{"compound": "HfNb8", "space_group": "I4/mmm", "method": "GFN1-xTB (tight binding)", "polycrystalline shear modulus in the Voigt-Reuss-Hill approximation [GPa]": 35.35, "E_VRH [GPa]": 93.78, "second-order elastic constant C11 [GPa]": 127.7, "second-order elastic constant C12 [GPa]": 71.45, "second-order elastic constant C13 [GPa]": 70.94, "second-order elastic constant C33 [GPa]": 129.2}
{"compound": "Y4Pd3PtBi4", "space_group": "P-43m", "method": "r²SCAN", "polycrystalline shear modulus in the Voigt-Reuss-Hill approximation [GPa]": 42.42, "E_VRH [GPa]": 109.6, "second-order elastic constant C11 [GPa]": 141.7, "second-order elastic constant C12 [GPa]": 60.99, "second-order elastic constant C44 [GPa]": 43.85, "Voigt-Reuss-Hill Poisson ratio ν_VRH": 0.292}
{"compound": "TiSi3O8", "space_group": "Cmmm", "method": "GGA-PBEsol", "polycrystalline shear modulus in the Voigt-Reuss-Hill approximation [GPa]": 172.8, "E_VRH [GPa]": 428.1, "Voigt-Reuss-Hill Poisson ratio ν_VRH": 0.238, "v_L (polycrystal) [km s⁻¹]": 10.89, "transverse sound velocity v_t of the polycrystalline aggregate [km s⁻¹]": 6.382}
{"compound": "Cd4SSe2Te", "space_group": "P3m1", "method": "GGA-PBEsol", "polycrystalline shear modulus in the Voigt-Reuss-Hill approximation [GPa]": 14.38, "E_VRH [GPa]": 39.37, "second-order elastic constant C11 [GPa]": 69.88, "second-order elastic constant C12 [GPa]": 42.53, "second-order elastic constant C13 [GPa]": 36.00, "second-order elastic constant C33 [GPa]": 80.55}
{"compound": "Sc3GaN4", "space_group": "Cmmm", "method": "PET-OMAD-S (machine-learned potential)", "polycrystalline shear modulus in the Voigt-Reuss-Hill approximation [GPa]": 133.3, "E_VRH [GPa]": 327.3, "Voigt-Reuss-Hill Poisson ratio ν_VRH": 0.228, "v_L (polycrystal) [km s⁻¹]": 8.666, "transverse sound velocity v_t of the polycrystalline aggregate [km s⁻¹]": 5.145, "elastic Debye temperature θ_D [K]": 768.7}
{"compound": "Ga3AlAg6Ca2", "space_group": "P-6m2", "method": "PET-OMat-S (machine-learned potential)", "polycrystalline shear modulus in the Voigt-Reuss-Hill approximation [GPa]": 29.04, "E_VRH [GPa]": 76.24, "second-order elastic constant C11 [GPa]": 104.2, "second-order elastic constant C12 [GPa]": 52.06, "second-order elastic constant C13 [GPa]": 42.08, "second-order elastic constant C33 [GPa]": 129.7}
{"compound": "Li2TiI6", "space_group": "R-3", "method": "PET-OMAD-S+D3(BJ) (machine-learned potential)", "polycrystalline shear modulus in the Voigt-Reuss-Hill approximation [GPa]": 14.28, "E_VRH [GPa]": 35.51, "second-order elastic constant C11 [GPa]": 46.75, "second-order elastic constant C12 [GPa]": 14.67, "second-order elastic constant C13 [GPa]": 11.35, "second-order elastic constant C33 [GPa]": 40.26}
{"compound": "GaIn5Sb5As", "space_group": "P3m1", "method": "MACE-MPA-0 (machine-learned potential)", "polycrystalline shear modulus in the Voigt-Reuss-Hill approximation [GPa]": 18.54, "E_VRH [GPa]": 48.67, "second-order elastic constant C11 [GPa]": 74.35, "second-order elastic constant C12 [GPa]": 30.96, "second-order elastic constant C13 [GPa]": 25.03, "second-order elastic constant C33 [GPa]": 78.15}
{"compound": "GaHf2N", "space_group": "R-3m", "method": "PET-OMat-S (machine-learned potential)", "polycrystalline shear modulus in the Voigt-Reuss-Hill approximation [GPa]": 77.98, "E_VRH [GPa]": 199.6, "second-order elastic constant C11 [GPa]": 267.2, "second-order elastic constant C12 [GPa]": 80.08, "second-order elastic constant C13 [GPa]": 96.32, "second-order elastic constant C33 [GPa]": 280.7}
{"compound": "YScO3", "space_group": "R3c", "method": "PET-OMAD-S (machine-learned potential)", "polycrystalline shear modulus in the Voigt-Reuss-Hill approximation [GPa]": 72.94, "E_VRH [GPa]": 188.4, "second-order elastic constant C11 [GPa]": 292.0, "second-order elastic constant C12 [GPa]": 141.3, "second-order elastic constant C13 [GPa]": 92.98, "second-order elastic constant C33 [GPa]": 178.1}
{"compound": "LaGaSiN", "space_group": "P4/nmm", "method": "PET-OMat-S (machine-learned potential)", "polycrystalline shear modulus in the Voigt-Reuss-Hill approximation [GPa]": 22.52, "E_VRH [GPa]": 61.77, "second-order elastic constant C11 [GPa]": 87.88, "second-order elastic constant C12 [GPa]": 60.12, "second-order elastic constant C13 [GPa]": 78.13, "second-order elastic constant C33 [GPa]": 169.0}
{"compound": "CdCu2SiS2Te2", "space_group": "Fmm2", "method": "PET-OMAD-S (machine-learned potential)", "polycrystalline shear modulus in the Voigt-Reuss-Hill approximation [GPa]": 24.70, "E_VRH [GPa]": 65.60, "Voigt-Reuss-Hill Poisson ratio ν_VRH": 0.328, "v_L (polycrystal) [km s⁻¹]": 4.242, "transverse sound velocity v_t of the polycrystalline aggregate [km s⁻¹]": 2.146, "elastic Debye temperature θ_D [K]": 252.9}
{"compound": "NaTaOCl4", "space_group": "C2", "method": "r2SCAN+D3(BJ)", "polycrystalline shear modulus in the Voigt-Reuss-Hill approximation [GPa]": 12.26, "E_VRH [GPa]": 31.34, "Voigt-Reuss-Hill Poisson ratio ν_VRH": 0.278}
{"compound": "Cu2ScBaGe2", "space_group": "P-3m1", "method": "PET-OMat-S (machine-learned potential)", "polycrystalline shear modulus in the Voigt-Reuss-Hill approximation [GPa]": 42.30, "E_VRH [GPa]": 104.7, "second-order elastic constant C11 [GPa]": 149.2, "second-order elastic constant C12 [GPa]": 42.23, "second-order elastic constant C13 [GPa]": 27.44, "second-order elastic constant C33 [GPa]": 113.1}
{"compound": "CrHf5", "space_group": "P4/mmm", "method": "PET-OMat-S (machine-learned potential)", "polycrystalline shear modulus in the Voigt-Reuss-Hill approximation [GPa]": 34.07, "E_VRH [GPa]": 91.39, "second-order elastic constant C11 [GPa]": 153.5, "second-order elastic constant C12 [GPa]": 64.89, "second-order elastic constant C13 [GPa]": 76.65, "second-order elastic constant C33 [GPa]": 121.5}
{"compound": "GaIn2P3", "space_group": "Cmc2_1", "method": "PET-MAD-S 1.6 (machine-learned potential)", "polycrystalline shear modulus in the Voigt-Reuss-Hill approximation [GPa]": 36.39, "E_VRH [GPa]": 92.88, "Voigt-Reuss-Hill Poisson ratio ν_VRH": 0.276, "theoretical Vickers hardness (H_v, empirical model) [GPa]": 5.495, "v_L (polycrystal) [km s⁻¹]": 5.078, "transverse sound velocity v_t of the polycrystalline aggregate [km s⁻¹]": 2.824}
{"compound": "Sb2S2Se", "space_group": "R-3m", "method": "rVV10", "polycrystalline shear modulus in the Voigt-Reuss-Hill approximation [GPa]": 22.82, "E_VRH [GPa]": 57.28, "second-order elastic constant C11 [GPa]": 89.02, "second-order elastic constant C12 [GPa]": 29.56, "second-order elastic constant C13 [GPa]": 23.19}
{"compound": "Cd2MgS2Te", "space_group": "P3m1", "method": "DFT-LDA", "polycrystalline shear modulus in the Voigt-Reuss-Hill approximation [GPa]": 15.68, "E_VRH [GPa]": 42.97, "second-order elastic constant C11 [GPa]": 82.44, "second-order elastic constant C12 [GPa]": 45.26, "second-order elastic constant C13 [GPa]": 38.76, "second-order elastic constant C33 [GPa]": 87.20}
{"compound": "PtLi2Na2O4", "space_group": "C2/m", "method": "GGA-PBEsol", "polycrystalline shear modulus in the Voigt-Reuss-Hill approximation [GPa]": 37.59, "E_VRH [GPa]": 95.51, "Voigt-Reuss-Hill Poisson ratio ν_VRH": 0.271, "v_L (polycrystal) [km s⁻¹]": 4.778, "transverse sound velocity v_t of the polycrystalline aggregate [km s⁻¹]": 2.680}
{"compound": "W5Ta", "space_group": "Cmmm", "method": "SevenNet-l3i5 (machine-learned potential)", "polycrystalline shear modulus in the Voigt-Reuss-Hill approximation [GPa]": 81.17, "E_VRH [GPa]": 223.4, "Voigt-Reuss-Hill Poisson ratio ν_VRH": 0.376, "v_L (polycrystal) [km s⁻¹]": 4.692, "transverse sound velocity v_t of the polycrystalline aggregate [km s⁻¹]": 2.090, "elastic Debye temperature θ_D [K]": 276.4}
{"compound": "AlCdCuS3", "space_group": "Cm", "method": "PET-OMAD-S (machine-learned potential)", "polycrystalline shear modulus in the Voigt-Reuss-Hill approximation [GPa]": 25.33, "E_VRH [GPa]": 68.31, "Voigt-Reuss-Hill Poisson ratio ν_VRH": 0.349, "v_L (polycrystal) [km s⁻¹]": 5.135, "transverse sound velocity v_t of the polycrystalline aggregate [km s⁻¹]": 2.476, "elastic Debye temperature θ_D [K]": 305.1}
{"compound": "Al8Ni3Co", "space_group": "Pm-3m", "method": "PET-OMat-S (machine-learned potential)", "polycrystalline shear modulus in the Voigt-Reuss-Hill approximation [GPa]": 39.60, "E_VRH [GPa]": 105.8, "highest phonon frequency at q = 0 for the cell used in the calculation [1/cm]": 327.1, "mixing enthalpy with respect to Fm-3m CoAl2 and Fm-3m NiAl2 [meV/atom]": -0.317, "Voigt-Reuss-Hill Poisson ratio ν_VRH": 0.336, "v_L (polycrystal) [km s⁻¹]": 6.246}
{"compound": "Cd6STe5", "space_group": "C222", "method": "Stillinger-Weber (force field)", "polycrystalline shear modulus in the Voigt-Reuss-Hill approximation [GPa]": 22.08, "E_VRH [GPa]": 56.95, "Voigt-Reuss-Hill Poisson ratio ν_VRH": 0.290, "v_L (polycrystal) [km s⁻¹]": 3.600, "transverse sound velocity v_t of the polycrystalline aggregate [km s⁻¹]": 1.958, "elastic Debye temperature θ_D [K]": 204.2}
{"compound": "Mg6SnO8", "space_group": "Fm-3m", "method": "GGA-PBEsol", "polycrystalline shear modulus in the Voigt-Reuss-Hill approximation [GPa]": 93.66, "E_VRH [GPa]": 226.9, "second-order elastic constant C11 [GPa]": 225.1, "second-order elastic constant C12 [GPa]": 84.09, "second-order elastic constant C44 [GPa]": 113.3}